Calculated properties

crystal & system & theory & remark & Ta 4f7/2 core-level binding energy (CLBE, Fermi-level reference, aligned to one measured peak) [eV] & tantalum 4f7/2 core-electron binding energy shift (ΔCEBE) from the same level in the substrate [eV] & ΔBE_initial(Ta 4f7/2) vs. substrate peak [eV] & core-hole screening contribution to the Ta 4f7/2 BE shift relative to the substrate signal [eV] \\
\hline
clean Ta(110) surface & surface Ta atom (bonded to 10 Ta, and to 2 C and 2 O of the adsorbate; level with the adsorbate-free surface's top heavy atom; one of 2 alike) beside intact adsorbed Mo(CO)6, at a coverage of 0.81/nm² & r²SCAN ΔSCF on r²SCAN+rVV10 geometries & its lab check passed, but had no case like this & 22.41 & 0.84 & 0.77 & 0.07 \\